diamond cubic elemental silicon, V(Si)-Fᵢ associate, charge +1, Cs symmetry, local vibrational mode: the only one, mainly a stretch of Si-F by RPBE at r²SCAN's lattice (remark: the structure may be metastable in r2SCAN) → harmonic wavenumber (64-site cell, one k-point) 643 cm-1